At the DFT (r2SCAN) level, Ba<sub>2</sub>Hg (I4/mmm, No. 139) shows an E<sub>form</sub> of -0.43 eV per atom.

According to DFT (r2SCAN), Au3Cd (I4/mmm) has an E<sub>form</sub> of -0.15 eV per atom.